Calculated properties

solid Cu(C5H2F7N2)2 (C5H2F7N2 has SMILES N=C(C(F)=C([NH-])C(F)(F)F)C(F)(F)F), molecular crystal, space group P21/c, Z = 2 in the primitive cell
functional: rev-vdW-DF2
remark: this method missed its lab check on differences between like compounds; melting and decomposition are ignored; this method overstates metal-organics' vapor pressures, on average over tenfold; this functional's sublimation energies depend on the pseudopotentials
common logarithm of the equilibrium vapor pressure in Pa at 25 °C: -2.2
common logarithm of the equilibrium vapor pressure in Pa at 50 °C: -0.6
common logarithm of the equilibrium vapor pressure in Pa at 100 °C: 2.0
common logarithm of the equilibrium vapor pressure in Pa at 150 °C: 3.9
sublimation point at 1 Torr: 377 K

Zr-doped rutile TiO2 (1 Zr replacing Ti in 8 formula units), (110) epilayer, in-plane biaxial strain 0%, space group C2/m, rutile prototype axes a ≤ b, monodomain, strain clamped, T = 0 K
functional: LDA
remark: the same calculation in r2SCAN+rVV10 missed its lab check; for one orientation of the dopants; undoped rutile TiO2 comes out much too soft
ΔD/(ε0 ΔE) normal to the film between E = ±1 MV/cm: 125
out-of-plane polarization change ΔP⊥ under an applied field of 1 MV/cm: 10.96 μC/cm2
out-of-plane energy storage density at 1 MV/cm: 5.21 J/cm³